Computed values

According to PET-OMat-S (machine-learned potential), CaAl2S4 (space group Cccm) has a lowest optical phonon at the zone centre (negative if imaginary) of 62.39 cm⁻¹, a mean lattice thermal conductivity at 300 K of 2.655 W/(m K) and a mean lattice thermal conductivity at 300 K with a single isotope of each element of 2.674 W/(m K).